Computed values

| compound | functional | remark | result |
|---|---|---|---|
| R-3m KPrO$_{2}$(10-14)/F-43m InAs(110) heterojunction | r2SCAN+rVV10 with HSE06 band edges | 4f levels left out | valence-band offset (KPrO$_{2}$ minus InAs) -1.31 eV; conduction-band offset (KPrO$_{2}$ minus InAs) 3.42 eV |
| Pa-3 MgTe$_{2}$(110)/Cmc2$_{1}$ BaZnF$_{4}$(010) heterojunction | r2SCAN+rVV10 with HSE06 band edges | - | valence-band offset (MgTe$_{2}$ minus BaZnF$_{4}$) 5.01 eV; conduction-band offset (MgTe$_{2}$ minus BaZnF$_{4}$) -0.417 eV |
| P-3m1 CaMg$_{2}$N$_{2}$(0001)/C2/c Nb$_{2}$O$_{5}$(001) heterojunction | r2SCAN+rVV10 with HSE06 band edges | - | valence-band offset (CaMg$_{2}$N$_{2}$ minus Nb$_{2}$O$_{5}$) 2.71 eV; conduction-band offset (CaMg$_{2}$N$_{2}$ minus Nb$_{2}$O$_{5}$) 1.91 eV |
| P4/mmm K$_{2}$PdCl$_{4}$(100)/Fm-3m SrF$_{2}$(111) heterojunction | r2SCAN+rVV10 with HSE06 band edges | - | valence-band offset (K$_{2}$PdCl$_{4}$ minus SrF$_{2}$) 2.96 eV; conduction-band offset (K$_{2}$PdCl$_{4}$ minus SrF$_{2}$) -3.06 eV |
| Pbam Bi$_{2}$Al$_{4}$O$_{9}$(010)/R-3 CaPtF$_{6}$(01-12) heterojunction | r2SCAN+rVV10 with HSE06 band edges | - | valence-band offset (Bi$_{2}$Al$_{4}$O$_{9}$ minus CaPtF$_{6}$) 1.74 eV; conduction-band offset (Bi$_{2}$Al$_{4}$O$_{9}$ minus CaPtF$_{6}$) 0.958 eV |
| I-42d CuAlS$_{2}$(101)/P6$_{3}$/mmc MoTe$_{2}$(0001) heterojunction | r2SCAN+rVV10 with HSE06 band edges | - | valence-band offset (CuAlS$_{2}$ minus MoTe$_{2}$) -0.950 eV; conduction-band offset (CuAlS$_{2}$ minus MoTe$_{2}$) 0.977 eV |
| P2$_{1}$2$_{1}$2$_{1}$ BeO$_{2}$H$_{2}$(011)/Pnma Ca$_{2}$Ge(001) heterojunction | r2SCAN+rVV10 with HSE06 band edges | - | valence-band offset (BeO$_{2}$H$_{2}$ minus Ca$_{2}$Ge) -5.85 eV; conduction-band offset (BeO$_{2}$H$_{2}$ minus Ca$_{2}$Ge) 1.05 eV |
| F-43m GaAs(110) on Fm-3m Rb2S(110) | r2SCAN+rVV10 with HSE06 band edges | - | valence-band offset (GaAs minus Rb$_{2}$S) 2.02 eV; conduction-band offset (GaAs minus Rb$_{2}$S) 0.365 eV |